formula & space group & theory & result \\
\hline
LiPb$_2$YSe$_4$ & #10 & DFT-HSE06 & calculated VBM–CBM gap 1.54 eV \\
C$_{10}$H$_9$Cl$_2$HgN$_3$ & #2 & r²SCAN+rVV10 & energy spacing of the two uppermost valence bands 0.24 eV \\